DFT-PBEsol run on orthorhombic Mg2Rh5B4 in #69 finished: formation energy per atom = -0.43 eV per atom